* the reaction Ni(PF3)* → Ni* + PF3* on Ni-terminated δ-Ni2Si(100) (axes b < a < c) precovered with 8.6 SiCl per nm², 1.05 nm² cell: harmonic transition-state theory on RPBE//rev-vdW-DF2 (remark: the layer rearranges into a higher form than its reference, and a lower one may exist; the layer has a lower arrangement that the search missed) log10 of the forward rate constant in s⁻¹ (200 °C) 12.5, log10 of the forward rate constant in s⁻¹ (300 °C) 12.7, log10 of the forward rate constant in s⁻¹ (400 °C) 12.9
* quartz (SiO2) (space group P3221), substitutional Mg impurity at the Si site paired with a Cu interstitial defect (Mg_Si–Cu_i), charge +2, spin 3/2, about C1 symmetry, nucleus: Cu with 3 O at 1.85 to 1.94 Å, part of the defect, 3.95 Å from the atom with the most spin: DD-PBE0 on HSE06 geometries (remark: transition-metal guests' couplings missed their lab check; the orbital term is left out, and may be large) axial ⁶³Cu hyperfine coupling b (A∥ = a + 2b) -102 MHz
* AuAl2 (space group Fm-3m), Ar trapped at a vacancy of Au: r2SCAN meta-GGA (remark: not checked against measurements) log10 of the vacancies per host atom needed to trap half of the Ar (100 °C) -35.6, log10 of the vacancies per host atom needed to trap half of the Ar (400 °C) -20.1, log10 of the vacancies per host atom needed to trap half of the Ar (800 °C) -12.9
* glassy SiO_x at x = 1.75 (Si40O70 structural model), reaction Si-O + HBr → Si-Br + H-O of one molecule with one Si-O bond, one bond chosen for product stability, 1.64 Å long, coordination 4 O at the attacked Si and 2 Si at the leaving O, angle at that O 128°: r2SCAN on r2SCAN+rVV10 geometries (remark: the same calculation in r2SCAN+rVV10 missed its lab check on reaction energies; the glass is a bond-switching model) reaction energy (from the free gas and the empty glass, negative if favourable) -0.12 eV
* Cu(111) (clean surface), W atom (in C4O4W; bonded to 4 C, and to 4 Cu of the surface) of the adsorbed product of the step W(CO)5* → W(CO)4* + CO* (earlier: W(CO)6 dissociates at its bond to CO), adsorbed at a surface density of 1.14 × 10¹⁴ per cm²: r2SCAN+rVV10 (remark: the product may have lower forms) shortest bond length W-C 1.96 Å, longest bond length W-C 2.05 Å, shortest bond length W-Cu (to the surface) 2.52 Å, longest bond length W-Cu (to the surface) 2.92 Å, height above the adsorbate-free surface's top heavy atom 2.1 Å
* Si atom inserted into amorphous Mo2C, seeded in the largest open-volume sites and relaxed, site-averaged: r2SCAN meta-GGA (remark: this method missed its lab check; a learned potential made the glass; other atoms move most in some hops; some hops don't start from their lowest state; single hops understate the barrier to diffusion) barrier of the easiest single hop 1.14 eV, solution energy at the easiest hop's saddle (against bulk Si) 1.64 eV
* AlN (space group P63mc), periodically ordered alloy containing 1 B_Al per 4 Al lattice sites, wurtzite structure, neutral Al3BN4 cell of symmetry Cm, B fills whole (0001) planes, in tension along [0001], other stresses relaxed: r2SCAN meta-GGA (remark: the cell distorts with no load, and only one orientation of that was followed; B has broken a bond, so the cell is no longer wurtzite) strain energy (at 15% tensile strain) 265.7 meV/atom, strain energy (at 17.5% tensile strain) 343.3 meV/atom, strain energy (at 18.8% tensile strain) 382.1 meV/atom, strain energy (at 20% tensile strain) 419.7 meV/atom
* gas-phase protolysis Pt(CH3)2(cod) + CH3CH2OH → Pt(CH3CH2O)(CH3)(cod) + CH4, cod: 1,5-cyclooctadiene: r2SCAN-D4//ωB97X-D3(BJ) (remark: the same calculation in ωB97M-V missed its lab check on transition metals' reaction enthalpies) reaction enthalpy at 298 K -41.8 kJ/mol
* perovskite GdScO3, (111) film at +2% biaxial strain, space group P21/c, pseudocubic axes a ≤ b ≤ c, single domain at 0 K and fixed strain: r2SCAN+rVV10 with PBEsol's Born charges and ε∞ (remark: not checked against measurements) permittivity between fields of ±1 MV/cm (normal to the film) 26.3, polarization induced by 1 MV/cm (normal to the film) 2.24 μC/cm², energy density stored at 1 MV/cm (normal to the film) 1.12 J/cm³
* Si vacancy near the interface in a Hf0.5Zr0.5O2/SiO2/Si(001) stack, Si region, 1.7 Å from its upper (001) boundary with SiO2 (interface no. 1), 4 Si in the site's first coordination shell: HSE06 hybrid DFT (remark: one site in one model; one charge is only metastable; a nearby site is lower; a lower state of another sort isn't counted; the defect moves or rebonds away from this site; includes a wider rearrangement of the stack; this method missed its lab check; includes rebonding) vertical level above valence band of Si (charge +1 to 0) 0.95 eV, relaxation energy after the vertical transition (charge +1 to 0) 1.10 eV, mass-weighted displacement ΔQ between the charge states (+1/0) 12.5 amu^½ Å
* O_i point defect near the interface of a-La2O3 on a-SiO2, in a-La2O3, 4.4 Å from interface 1, bonded to 2 La + 1 Si for q = +2 and 2 La + 1 Si for q = -2: r2SCAN meta-GGA (remark: one site in one model; includes a wider rearrangement of the stack; the defect moves or rebonds away from this site; not converged with the cell's size; its depth differs with its charge; the same calculation in HSE06 missed its lab check) effective correlation energy U (charge +1) -0.84 eV, effective correlation energy U (charge 0) 1.49 eV
* Ru(cod)(CO)3 adsorbed on Ru(0001) precovered with 7.5 CO per nm², 1.59 nm² cell, cod: 1,5-cyclooctadiene: rev-vdW-DF2 (remark: a ligand is bound by another atom than usual) shortest bond from adsorbate Ru to surface Ru 2.84 Å, shortest bond from adsorbate C to surface Ru 1.99 Å, shortest bond from adsorbate O to surface Ru 2.18 Å, longest Ru-C bond length within the adsorbate 2.31 Å, longest C-C bond length within the adsorbate 1.54 Å, longest Ru-O bond length within the adsorbate 2.35 Å
* initially bare Nb(110), after adsorbing 6.5 O per nm², removal of one surface atom as Nb(g), 0.92 nm² cell: RPBE//r2SCAN+rVV10 (remark: not checked against measurements; an upper bound) removal energy (at the easiest site found, with any ligands taken from the surface) 6.84 eV
* adsorbate-free wurtzite-structure ZnO(10-10), ordered monolayer of the phosphonic acid C2H7O3P (R-PO(OH)2 → RPO3H* + H*, R = ethyl, H* on a surface anion), coverage 3.98 molecules nm⁻², 2 per surface cell: rev-vdW-DF2 (remark: this kind of calculation missed its lab check; such changes were mostly too negative; a proton has passed between the heads, so the equation gives their average form) change in work function on coating (the step in the vacuum level, with no band bending) -0.25 eV
* 3C-SiC:S (F-43m, 1.56% of Si sites, [S] = 7.6×10²⁰ cm⁻³), periodic impurity array (q = 0), undoped r2SCAN latt. params., site sym. -43m, w/o SOC: TASK on r2SCAN geometries (remark: not checked against measurements; another form is close in energy, and other methods may prefer it) band velocity relative to the undoped band's (corrected for the array's band folding, at the Fermi surface) 0.94, spectral weight kept by the unfolded band (at the Fermi surface) 83 %, share of the band on S (at the Fermi surface) 12 %, share of the band on the replaced atom before doping (at the Fermi surface) 1.1 %
* antiferrodistortive SrTiO3, substitutional Ir impurity at the Ti site (Ir_Ti), +1 charge state, S = 1, near-C1 symmetry: PBEsol on HSE06 geometries (remark: some of the distortion may be the host's own) net spin on all the Ir atoms 0.98 electrons, net spin on all the O atoms 0.96 electrons, net spin on all the Sr atoms 0.03 electrons, net spin on all the Ti atoms 0.04 electrons
* otherwise H-terminated Si(001)-2×1, band of the Ge-Si stretch of SiH3 bonded to Ge (one mode per cell) at the reacting site after the step SiH3Cl(g) → SiH3* + Cl* (at the two atoms of one dimer (bare Ge and bare Ge)), A_cell = 2.4 nm²: DFT (PBEsol) (remark: not checked against measurements; the product may have lower forms; rough, from few k-points) infrared intensity (per cell, summed over both in-plane directions) 0.4 km/mol
* substitutional Cl at the O site in amorphous Ga2O3, 3-fold O site, pre-defect bonds to Ga of 1.79/1.86/1.98 Å: HSE06 (relaxed in HSE06) (remark: a learned potential made the glass; not checked against measurements; one site in one model) Fermi level, counted upwards from the conduction band minimum, at which the ion takes two electrons and parts into a neutral O vacancy and a distant ion (charge +1) -0.46 eV
* carbon interstitial (C_i) in the vicinity of the SiO2–4H-SiC(1-100) interface, on the amorphous SiO2 side of interface 1 at 1.1 Å, 1 C + 1 O neighbours in the +2 state and 1 O in the -2 state: HSE06 hybrid DFT (remark: one site in one model; includes a wider rearrangement of the stack; its rebonding leaves an atom further out short of a bond; this method missed its lab check) effective correlation energy U (charge +1) 1.69 eV, effective correlation energy U (charge 0) 1.27 eV, effective correlation energy U (charge -1) 0.70 eV
* Ba4Ti3O10 (space group Fmm2): DD-PBE0 on r2SCAN+rVV10 geometries computed band gap 3.84 eV
* bare InP(110), surface In atom (bonded to 3 P, and to N of the adsorbate; 0.1 Å below the adsorbate-free surface's top heavy atom) beside the adsorbed product of the step NH3 → NH2* + H* (NH3 dissociates at a bond to H), coverage 0.68 per nm²: HSE06 ΔSCF on r2SCAN+rVV10 geometries (remark: its lab check passed, but had no case like this; the product may have lower forms) core-level In 3d5/2 binding-energy shift (relative to the substrate's own line) -0.35 eV
* TaSi2 (space group P6222), substitutional In impurity at the Ta site (In_Ta): r2SCAN meta-GGA Bader charge of In 0.62 e, magnetic moment of In 0 μB, relaxation volume 7.9 Å³, shortest In-Si distance 2.69 Å, shortest In-Ta distance 3.23 Å
* bixbyite In2O3, substitutional C impurity at the O site paired with a substitutional Sn impurity at the In site (C_O–Sn_In), charge 0, spin 1/2, on the In site with 6 O at a mean 2.18 Å, about C1 symmetry, nucleus: Sn with 5 O at 2.09 to 2.16 Å and 1 C at 2.12 Å, part of the defect, 2.12 Å from the atom with the most spin: HSE06 hybrid DFT (remark: the isotropic part lacks core polarization) principal ¹¹⁹Sn hyperfine value (smallest in size) 517 MHz, principal ¹¹⁹Sn hyperfine value (middle in size) 531 MHz, principal ¹¹⁹Sn hyperfine value (largest in size) 548 MHz
* polar Pca2₁ phase of Hf0.5Zr0.5O2 with 3.12 cat.% Ba and compensating vacancies on 1.56% of O sites, 0% biaxial strain relative to the polar phase's (001) plane, lowest-energy orientation for this phase, one Zr16Hf15BaO63 SQS cell: r2SCAN+rVV10 (remark: not checked against measurements) shortest edge of the pseudocubic cell 5.043 Å, middle edge of the pseudocubic cell 5.090 Å, longest edge of the pseudocubic cell 5.272 Å
* rutile TiO2, substitutional Co impurity at the Ti site (Co_Ti), charge +2, spin 3/2, about Cs symmetry, nucleus: O with 3 Ti at 1.94 to 1.97 Å, 3.31 Å from the atom with the most spin, mean of 2 alike: HSE06 hybrid DFT (remark: a lower, rearranged state exists) isotropic ¹⁷O hyperfine coupling a -1.12 MHz, axial ¹⁷O hyperfine coupling b (A∥ = a + 2b) -1.19 MHz, quadrupole coupling eQVzz/h of ¹⁷O 1.72 MHz, field-gradient asymmetry η 0.89, net spin on the atom (in its Voronoi cell) 0.018 electrons, net s spin on the atom (in its PAW sphere) 0.001 electrons
* the reaction HCOOH* → HCOO* + H* on Ir(111) precovered with 1.2 (EtCp) per nm², 1.61 nm² cell: RPBE//rev-vdW-DF2 reverse activation barrier from the separately adsorbed products 0.60 eV
* sublimation Hf2(thd)2(OiPr)6(s) → Hf2(thd)2(OiPr)6(g), P-1 molecular solid, Z(prim) = 1, ordered approximant of a disordered structure: r2SCAN+rVV10//rev-vdW-DF2 (remark: the same calculation in rev-vdW-DF2 missed its lab check on differences between like compounds) static sublimation energy (no vibrations) 204.7 kJ/mol, sublimation enthalpy at 298 K 203.0 kJ/mol
* niobium replacing one aluminum atom in the outermost layer of the (110) surface of CoAl terminated by aluminum and cobalt: r2SCAN+rVV10 on rescaled rev-vdW-DF2 geometries (remark: the same calculation in rev-vdW-DF2 missed its lab check on pure metals; the slab may have a lower magnetic state) substitution energy (Nb taken from solid Nb, Al returned to solid Al) 0.68 eV, segregation energy (from the like site 4.1 Å deep, negative if this site is favored) -0.49 eV
* wurtzite BeO (space group P63mc), substitutional Au impurity at the Be site (Au_Be): r2SCAN meta-GGA distance from the Au atom to its nearest neighbour, O (charge +2) 1.98 Å, displacement of the Au atom from the lattice site (charge +2) 0.27 Å, distance from the Au atom to its nearest neighbour, O (charge -1) 2.07 Å, displacement of the Au atom from the lattice site (charge -1) 0.11 Å, distance from the Au atom to its nearest neighbour, Be (charge -3) 2.20 Å, displacement of the Au atom from the lattice site (charge -3) 0.16 Å
* 3C-SiC (space group F-43m), substitutional Mn impurity at the Si site (Mn_Si), 3C polytype, charge 0, spin 3/2, about Cs symmetry, nucleus: Si with 4 C at 1.85 to 1.89 Å, 3.13 Å from the atom with the most spin: PBEsol on HSE06 geometries (remark: the isotropic part lacks core polarization) isotropic ²⁹Si hyperfine coupling a -10.5 MHz, axial ²⁹Si hyperfine coupling b (A∥ = a + 2b) -0.78 MHz
* Si(CH3)(OH)2–OSiH3 + F⁻(aq) (Si–O cleavage, low-k OSG cluster model), 6 additional explicit water molecules, 1 M etchant, associative mechanism: B3LYP-D4/C-PCM (remark: this method missed its lab check) Gibbs energy rise at 25 °C (between the two points that set ωB97M-V's barrier) 66.9 kJ/mol
* hexagonal CdS, Au interstitial defect (Au_i), chemical potentials referenced to the elemental phases: r2SCAN+rVV10 with HSE06 band edges (remark: a lower state may be missing; not checked against measurements) formation energy with Fermi level in mid gap 1.12 eV, most stable charge with Fermi level in mid gap 1 e